Within PBEsol ΔSCF on r2SCAN+rVV10 geometries, a surface Ni atom (bonded to 6 Al and 4 Ni, and to Cl of the adsorbate; 0.2 Å below the adsorbate-free surface's top heavy atom; one of 2 alike) beside reacted SiMeCl3 (split into CH3Cl2Si (on Ni) and Cl (on Al and Ni)) on bare, unpassivated (110) NiAl (coverage 1.08 × 10¹⁴ cm⁻²) (remark: its lab check passed, but had no case like this; other products may be lower) is found to have a Ni 2p3/2 core-level binding energy (CLBE, Fermi-level reference, aligned to one measured peak) of 852.46 eV and a Ni 2p3/2 binding energy shift relative to the substrate peak of -0.42 eV.
A surface Ni atom (bonded to 4 Si, and to O of the adsorbate; 0.1 Å above the adsorbate-free surface's top heavy atom) beside intact adsorbed RuO4 on bare NiSi (010) substrate (Pnma axes, b < a, c) (coverage 0.89 × 10¹⁴ cm⁻²) was studied in RPBE ΔSCF on r2SCAN+rVV10 geometries (remark: its lab check passed, but had no case like this; the thin slab distorts; the surface is metastable, as it has a lower form; partly dissociated, with a bond stretched by over 18%; its calibration, in a metal, may not carry over; at best metastable, as a reacted form is lower), where its Ni 2p3/2 core-level binding energy (CLBE, Fermi-level reference, aligned to one measured peak) equals 853.28 eV.